First-principles data

Calculations on a complex of lithium replacing zinc and silicon replacing gallium (Li_Zn–Si_Ga) in InGaZnO4 in P2/m (Ga and Zn ordered in rows, charge 0, atom: O with 1 Si at 1.64 Å, 1 Ga at 1.95 Å and 1 Li at 2.19 Å, 1.6 Å from the defect) with DFT (r2SCAN) yield a ground-state Bader charge of O of -1.52 e and a shift in the QTAIM atomic charge of O from its value in the defect-free crystal of -0.22 e.